We ran rev-vdW-DF2 on Sn2TeSe (#123) and found that its arithmetic mean of the Voigt and Reuss shear moduli is 27.85 GPa, its Hill-averaged Young's modulus is 69.50 GPa, its elastic stiffness constant C11 is 81.57 GPa, its elastic stiffness constant C12 is 50.30 GPa, its elastic stiffness constant C13 is 5.46 GPa and its elastic stiffness constant C33 is 127.7 GPa.
When GaVC2 (#8) is calculated with PET-OMAD-S (machine-learned potential), the arithmetic mean of the Voigt and Reuss shear moduli is 58.25 GPa, the Hill-averaged Young's modulus is 156.8 GPa, the Poisson's ratio (Hill) is 0.346, the longitudinal acoustic velocity (polycrystalline average) is 6.986 km/s, the transverse elastic wave velocity in the polycrystal is 3.390 km/s and the Debye temperature ΘD from the average sound velocity is 497.5 K.
When Hg3SeTe2 (#44) is calculated with Stillinger-Weber (force field), the arithmetic mean of the Voigt and Reuss shear moduli is 15.58 GPa, the Hill-averaged Young's modulus is 41.91 GPa, the Poisson's ratio (Hill) is 0.345, the longitudinal acoustic velocity (polycrystalline average) is 2.841 km/s, the transverse elastic wave velocity in the polycrystal is 1.382 km/s and the Debye temperature ΘD from the average sound velocity is 146.0 K.
When Ag3Zn3Ga2 (#25) is calculated with PET-OMat-S (machine-learned potential), the arithmetic mean of the Voigt and Reuss shear moduli is 20.39 GPa, the Hill-averaged Young's modulus is 55.85 GPa, the Poisson's ratio (Hill) is 0.369, the longitudinal acoustic velocity (polycrystalline average) is 3.461 km/s, the transverse elastic wave velocity in the polycrystal is 1.574 km/s and the Debye temperature ΘD from the average sound velocity is 207.0 K.